Simulation summary

When the Fe3Ni3B2(110) surface (P21) is calculated with r2SCAN, the O adsorption energy (r2SCAN) is -1.332 eV.
We ran r2SCAN on the (111) surface of Fe3Ge (Pm-3m) and found that its O adsorption energy (r2SCAN) is -0.82 eV, its N adsorption energy (r2SCAN) is -0.32 eV and its nitrogen adsorption energy minus oxygen adsorption energy with the r2SCAN meta-GGA functional is 0.505 eV.
When the Nb3GaC2(10-10) surface (P63/mmc) is calculated with r2SCAN, the O adsorption energy (r2SCAN) is -1.66 eV.
We ran r2SCAN on the (010) surface of Ca2Pd2Ge (Fdd2) (slab: large) and found that its O adsorption energy (r2SCAN) is -1.30 eV, its r²SCAN adsorption energy of CO is -1.63 eV and its E_ads(O) − E_ads(CO) (r²SCAN) is 0.33 eV.
We ran r2SCAN on the Laves phase Ti2Ni3Si(0001) surface and found that its O adsorption energy (r2SCAN) is -1.513 eV.
We ran r2SCAN on the (110) surface of telluropalladinite (Pd9Te4) and found that its O adsorption energy (r2SCAN) is 2.21 eV, its r²SCAN adsorption energy of CO is -0.57 eV and its E_ads(O) − E_ads(CO) (r²SCAN) is 2.78 eV.
When the MoAl4(11-1) surface (Cm) is calculated with r2SCAN, the O adsorption energy (r2SCAN) is -2.381 eV.
We ran r2SCAN on the (20-1) surface of Sc2Zr (C2/m) (slab: large) and found that its O adsorption energy (r2SCAN) is -3.99 eV.
We ran r2SCAN on the (001) surface of MnFe4SiB2 (I4/mcm) and found that its O adsorption energy (r2SCAN) is -0.789 eV.
When the Nb3AuZn(110) surface (P213) is calculated with r2SCAN, the O adsorption energy (r2SCAN) is -2.028 eV, the r²SCAN adsorption energy of OOH is 1.81 eV and the E_ads(O) − E_ads(OOH) (r²SCAN) is -3.83 eV.
When the (100) surface of RhTe2 (Pa-3) is calculated with r2SCAN, the O adsorption energy (r2SCAN) is 1.927 eV, the r²SCAN adsorption energy of OOH is 3.78 eV and the E_ads(O) − E_ads(OOH) (r²SCAN) is -1.85 eV.
We ran r2SCAN on the hexagonal MnNiGa(0001) surface (P63/mmc) (slab: large) and found that its O adsorption energy (r2SCAN) is -0.753 eV.